First-principles data

finite-field PBEsol gives those unreacted N-H bonds that were held in place (18 per cell) around the step N-H* + Hf(OMe)4 → N-Hf(OMe)3* + MeOH on β-Si3N4(0001) with 6.0 NH2 and 6.0 NH per nm² (1.5 nm² cell) (remark: not checked against measurements; the product may have lower forms; each bond is taken as a local mode) a total IR int. of their str. modes (after step, out-of-plane E-field) of 119 km/mol.